DFT results

Calculations on Al substituted at the Ta position in non-crystalline Ta50Si20N30 (averaged over sites) with PBEsol on r2SCAN geometries (remark: not checked against measurements; a learned potential made the glass; sites were chosen for an easy hop of the host's atom) yield a binding energy to a neighbouring Ta vacancy (positive if they attract) of 0.06 eV.

With B2GP-PLYP-D3(BJ)//ωB97X-D3(BJ), we obtain for the gas-phase dissociation Ni(CO)2(py) → Ni(CO)2 + pyridine (py: pyridine) (remark: not checked against measurements) a bond dissociation energy at 0 K of 1.45 eV.

With harmonic transition-state theory on optB88-vdW//rev-vdW-DF2, we obtain for the surface dissociation step BBB* + * → B2* + B* on Co/Si-terminated CoSi(100) (remark: the same calculation in rev-vdW-DF2 missed its lab check on barriers; the surface itself rearranges; the saddle has no imaginary mode on a rigid slab) a log10 of the backward rate constant in s⁻¹ (300 °C, per site at unit coverages) of 7.9.

With DFT (r2SCAN), we obtain for wurtzite Al0.67Sc0.33N with Hf on 2.08% of the cation sites and C on 2.08% of the anion sites (stress-free, one quasi-random Al31Sc16HfCN47 cell, single domain) (remark: the same calculation in r2SCAN+rVV10 missed its lab check) a piezoelectric constant d33 of 24.2 pm/V, a piezoelectric constant d31 of -8.5 pm/V, a piezoelectric constant d15 of -1.9 pm/V and a piezoelectric constant d33,f of a clamped film (along c) of 13.11 pm/V.